compound & symmetry & theory & result \\
\hline
vanadium(II) phosphate (V$_3$(PO$_4$)$_2$) & P2$_1$/c & r2SCAN+U shifted to the HSE06 gap & refractive index n (λ → ∞) 1.77; ion-clamped dielectric constant 3.13; refractive index n (λ = 589 nm) 1.79; Δn (long-wavelength limit) 0.056; Δn(589 nm) 0.059; Abbe number 43 \\
Na$_5$Os$_3$O$_{12}$ & P31m & r²SCAN & average volume of sodium atoms by Bader partitioning 8.1 Å^3; average volume of osmium atoms by Bader partitioning 10.9 Å^3; average volume of oxygen atoms by Bader partitioning 14.2 Å^3 \\